Calculated properties

With r2SCAN, we obtain for hcp Ru Σ7 (21-30)[0001] symmetrical tilt grain boundary with W impurity (substitutional at a Ru site 2.7 Å from the GB plane, one solute per 0.61 nm²) (remark: this method missed its lab check) a solute segregation energy, referenced to a substitutional site in bulk Ru (negative values favour segregation) of -0.23 eV.
With PBEsol, we obtain for Sb at a substitutional site in Nb (remark: this method missed its lab check) an isotropic elastic dipole (positive for lattice expansion) of 2.7 eV.
Calculations on a C atom (in C4H11O2Si; bonded to 3 H and O) of the adsorbed product of the step O-Si(nPr)(OMe)2* + H2O → O-Si(nPr)(OH)(OMe)* + MeOH (earlier: Si(nPr)(OMe)3 binds at O-H and loses OMe as MeOH) on α-cristobalite SiO2(101) with 4.9 single silanols per nm² (coverage 0.61 per nm²) with HSE06 ΔSCF on r2SCAN+rVV10 geometries (remark: its lab check passed, but had no case like this; the product may have lower forms) yield a C 1s BE (vs. E_vac of the adsorbate-free surface, one-point calibration to experiment) of 292.11 eV.
Calculations on Ag₅Sr (space group P6/mmm, #191) with r2SCAN+SOC + Boltzmann transport (remark: the same calculation in r2SCAN missed its lab check) yield a phonon-limited electrical resistivity along a at 295 K of 10.4 μΩ-cm, a c-axis phonon-limited resistivity at 295 K of 4.73 μΩ-cm and a ρph,avg at 295 K (average over directions) of 7.45 μΩ-cm.
With ωB97M-V/SMD//B3LYP-D4, we obtain for the fourth intermediate in the aqueous cleavage of the Si-N bond of Si(NH2)2(OH)-NHSiH3 (a cluster model of silicon nitride) by HF2⁻ with NH4⁺ (3 further explicit waters, etchant at 1 mol/L, its parts already together, associative path; at this point: adduct) a Si–N(leaving group) Wiberg bond index of 0.47, an IAO-derived charge of the silicon center of 1.85 e and an intrinsic atomic orbital (IAO) charge of the departing nitrogen of -0.98 e.
Calculations on Ru migration by the interstitial mechanism in Hf (space group P63/mmc) with optB86b-vdW on r2SCAN geometries (remark: not checked against measurements; a lower path may be missing) yield a solution energy at the highest saddle point, relative to bulk Ru of 1.88 eV.
With rev-vdW-DF2, we obtain for HBr(ads) on clean Pt(111) (coverage 0.94 per nm², reacted: split into Br (on Pt) and H (on Pt), 1 Br-H bond opened) (remark: the same calculation in r2SCAN+rVV10 missed its lab check) a reactive adsorption energy from the gas (negative if exothermic) of -1.52 eV.
Calculations on TiO₂ in the anatase structure (I41/amd phase, (001) film, biaxial strain of -1%) with HSE06 on r2SCAN+rVV10 geometries (remark: not checked against measurements) yield a calculated energy gap of 3.79 eV.